Computed values

Cu1 La3 O1 [Cmcm, #63] / DFT-r2SCAN / atomic volume: 24 Å3/atom